Simulation summary

The (100) facet of CdZnS₂ (cadmium zinc sulfide) (No. 115) (17.7 Å thick film) was studied in r2SCAN, where its ionization potential equals 6.21 eV. intermetallic MoRu₄Ni₃ (No. 25) was studied in vdW-DF2, where its formation energy equals 0.07 eV per atom. Within PBEsol, Ta substituting for Cu in LaCuO3 (R-3c) (1 in 8) is found to have a density of states within about 0.4 eV of the Fermi level of 0.270 states/eV per atom. Within PBEsol, LaHfSbO₆ (No. 149) is found to have an elastic constant C33 of 149.8 GPa, an elastic constant C44 of 57.86 GPa, a Poisson's ratio (Hill average) of 0.323, a longitudinal speed of sound in a polycrystal of 5.525 km/s, a transverse speed of sound in a polycrystal of 2.826 km/s and an elastic Debye temperature of 388.8 K. Within r2SCAN, the GaAlNP (11-20) surface (No. 156) (7.0 Å thick film) is found to have a theoretical smallest direct gap of 1.482 eV. A (11-20) film of MoRuGe (molybdenum ruthenium germanide) (thickness ≈ 8 Å, indices referred to the ordered cell, W substituted for the outermost Ru) was studied in LDA, where its work function equals 5.07 eV. the intermetallic CaMg₄Ag₂ (001) surface (No. 136) (6.8 Å thick film) was studied in PBEsol, where its surface energy equals 0.88 J/m². Within OFR2, TiWN (titanium tungsten nitride) (No. 109) is found to have a density of states within about 0.2 eV of the Fermi level of 0.526 states/eV per atom. Within HSE06, Rh substituting for Sn in Sr2SnO4 (Cmce) (1 in 4) is found to have a substitution energy of 2.91 eV. Within HSE06, the intermetallic Ba₅AgZn₄ (101) surface (No. 123) (11.8 Å thick film) is found to have a density of states within about 0.2 eV of the Fermi level of 0.717 states/eV per atom. Within r2SCAN, tin replacing silicon in HfPtSi (hafnium platinum silicide) (No. 62) (1 of 8 replaced) is found to have a lattice constant a of 6.616 Å, a lattice constant b of 3.930 Å, a lattice constant c of 7.585 Å, a mean distance from the doped site to its 9 nearest neighbours of 2.780 Å and a change in volume per atom of 2.716 %. the intermetallic ZrTi₂In₅ (100) surface (No. 139) (10.6 Å thick film) was studied in HSE06, where its theoretical band gap equals 0.00 eV. the SrZnOTe (100) surface (No. 36) (6.4 Å thick film) was studied in PBEsol, where its electron affinity equals 2.64 eV. the bcc V (001) surface (10.4 Å thick film) was studied in MEAM (force field), where its surface energy equals 2.74 J/m². Experiment gives V (bcc, Im-3m) a mean surface energy of 2.5 J/m². TiSnTaSe₆ (titanium tin tantalum selenide) (No. 156) was studied in HISS, where its density of states within about 0.4 eV of the Fermi level equals 0.212 states/eV per atom. A neutral Zr vacancy (15-fold site) in Zr10MnSb5 (C2) (32-atom cell) was studied in EV93, where its density of states within about 0.4 eV of the Fermi level equals 0.880 states/eV per atom, its spin polarisation near the Fermi level equals 0.03 %, its net spin moment of the cell equals 5.378 μB and its largest spin moment on one atom equals 3.151 μB.